DFT results

CuAu-I ordered GaInAs2 [P-4m2], S_As-V_As complex, In and Ga in alternate (001) planes (the real alloy is mostly random), charge 0, atom: S with 2 Ga at 2.41 to 2.42 Å and 1 In at 2.58 Å, part of the defect by HSE06 ΔSCF on r²SCAN geometries (remark: such values missed their lab check, which had only other elements; one k-point can split like atoms by about 0.3 eV) -> S 2p BE shift referenced to the sulfur-on-arsenic defect with charge +1 -0.67 eV